Computed values

We ran r²SCAN+rVV10 shifted to the HSE06 gap on Ra2PoBr2 (P-3m1) and found that its long-wavelength index of refraction is 2.08, its high-frequency relative permittivity is 4.31, its n(589 nm) is 2.19, its birefringence Δn at long wavelengths is 0.040, its 589 nm birefringence is 0.060 and its Abbe no. is 12.
We ran r²SCAN shifted to the HSE06 gap on Sr$_2$PdSn$_2$O$_8$ (C2/m, #12) and found that its long-wavelength index of refraction is 2.00, its high-frequency relative permittivity is 4.00, its n(589 nm) is 2.06, its birefringence Δn at long wavelengths is 0.151, its 589 nm birefringence is 0.184 and its Abbe no. is 21.
We ran r²SCAN shifted to the HSE06 gap on Li$_2$EuGeSeS$_3$ (Cm, #8) and found that its long-wavelength index of refraction is 2.21, its high-frequency relative permittivity is 4.90, its n(589 nm) is 2.39, its birefringence Δn at long wavelengths is 0.058, its 589 nm birefringence is 0.084 and its energy at which direct absorption first reaches 1 per micrometre is 2.17 eV.
When Na$_2$Se·5H$_2$O (Cmcm, #63) is calculated with r²SCAN+rVV10 shifted to the HSE06 gap, the long-wavelength index of refraction is 1.66, the high-frequency relative permittivity is 2.75, the n(589 nm) is 1.69, the birefringence Δn at long wavelengths is 0.055, the 589 nm birefringence is 0.063 and the Abbe no. is 26.
We ran r²SCAN shifted to the HSE06 gap on TiFeRhAl (F-43m, #216) and found that its long-wavelength index of refraction is 4.91, its high-frequency relative permittivity is 24.1, its n(589 nm) is 6.19, its energy at which direct absorption first reaches 1 per micrometre is 1.30 eV, its calculated absorption edge offset above E$_g$ is 0.01 eV and its energy at which direct absorption first reaches 10 per micrometre is 1.42 eV.
We ran r²SCAN shifted to the HSE06 gap on Ca$_2$YSbO$_6$ (R-3, #148) and found that its long-wavelength index of refraction is 1.86, its high-frequency relative permittivity is 3.46, its n(589 nm) is 1.89, its birefringence Δn at long wavelengths is 0.029, its 589 nm birefringence is 0.031 and its Abbe no. is 46.
We ran r²SCAN+U shifted to the HSE06 gap on CuFeF$_6$ (Fm-3m, #225) and found that its long-wavelength index of refraction is 1.86, its high-frequency relative permittivity is 3.47, its n(589 nm) is 2.06, its Abbe no. is 4.7, its energy at which direct absorption first reaches 1 per micrometre is 3.17 eV and its calculated absorption edge offset above E$_g$ is 0.51 eV.
When Fr$_4$HgBi$_2$ (R-3m, #166) is calculated with r²SCAN shifted to the HSE06 gap with spin–orbit coupling, the long-wavelength index of refraction is 2.69, the high-frequency relative permittivity is 7.24, the n(589 nm) is 3.21, the birefringence Δn at long wavelengths is 0.586, the 589 nm birefringence is 1.260 and the energy at which direct absorption first reaches 1 per micrometre is 1.08 eV.
We ran r²SCAN shifted to the HSE06 gap on CaPdF$_6$ (P-31c, #163) and found that its long-wavelength index of refraction is 1.65, its high-frequency relative permittivity is 2.71, its n(589 nm) is 1.68, its birefringence Δn at long wavelengths is 0.018, its 589 nm birefringence is 0.019 and its Abbe no. is 33.
We ran r²SCAN shifted to the HSE06 gap with spin–orbit coupling on Sr5Bi2O2 (P4/mmm) and found that its long-wavelength index of refraction is 2.81, its high-frequency relative permittivity is 7.90, its n(589 nm) is 2.99, its birefringence Δn at long wavelengths is 0.297, its 589 nm birefringence is 0.035 and its energy at which direct absorption first reaches 1 per micrometre is 0.86 eV.
We ran r²SCAN shifted to the HSE06 gap on ZnCrTeO6 (P-31c) and found that its long-wavelength index of refraction is 2.24, its high-frequency relative permittivity is 5.04, its n(589 nm) is 2.51, its birefringence Δn at long wavelengths is 0.310, its 589 nm birefringence is 0.474 and its energy at which direct absorption first reaches 1 per micrometre is 2.28 eV.
When FePdPt2O6 (Cmmm) is calculated with r²SCAN+U shifted to the HSE06 gap, the long-wavelength index of refraction is 2.82, the high-frequency relative permittivity is 7.93, the n(589 nm) is 3.16, the birefringence Δn at long wavelengths is 0.115, the 589 nm birefringence is 0.341 and the energy at which direct absorption first reaches 1 per micrometre is 2.25 eV.
When Ba$_2$SrWO$_6$ (Fm-3m, #225) is calculated with r²SCAN shifted to the HSE06 gap, the long-wavelength index of refraction is 2.02, the high-frequency relative permittivity is 4.09, the n(589 nm) is 2.07, the Abbe no. is 28, the energy at which direct absorption first reaches 1 per micrometre is 4.65 eV and the calculated absorption edge offset above E$_g$ is 0.41 eV.
When Rb$_2$Y$_2$PaSe$_6$ (C2/m, #12) is calculated with r²SCAN+rVV10 shifted to the HSE06 gap, the long-wavelength index of refraction is 2.16, the high-frequency relative permittivity is 4.67, the n(589 nm) is 2.34, the birefringence Δn at long wavelengths is 0.157, the 589 nm birefringence is 0.306 and the energy at which direct absorption first reaches 1 per micrometre is 2.16 eV.
When Li$_5$MnOF$_5$ (P-6m2, #187) is calculated with r²SCAN+U shifted to the HSE06 gap, the long-wavelength index of refraction is 1.48, the high-frequency relative permittivity is 2.18, the n(589 nm) is 1.49, the birefringence Δn at long wavelengths is 0.063, the 589 nm birefringence is 0.072 and the Abbe no. is 42.
When Ba$_3$SnTe$_4$ (P4/mmm, #123) is calculated with r²SCAN+rVV10 shifted to the HSE06 gap, the long-wavelength index of refraction is 3.01, the high-frequency relative permittivity is 9.05, the n(589 nm) is 2.41, the birefringence Δn at long wavelengths is 0.404, the 589 nm birefringence is 0.691 and the energy at which direct absorption first reaches 1 per micrometre is 1.39 eV.